First-principles data

bare (110) surface of rutile SnO₂, recoil ejection of Sn from the surface, one trajectory with 16.08 eV imparted along the outward normal to Sn lying 1.59 Å below the uppermost atom and held to the surface by 5 Sn-O bonds, 1.29 nm² surface cell at 0 K
functional: r2SCAN molecular dynamics
Sn kinetic energy perpendicular to the surface at 89.61 fs: 4.22 eV
Sn kinetic energy perpendicular to the surface at 110.61 fs: 3.12 eV
Sn kinetic energy perpendicular to the surface at 134.61 fs: 2.57 eV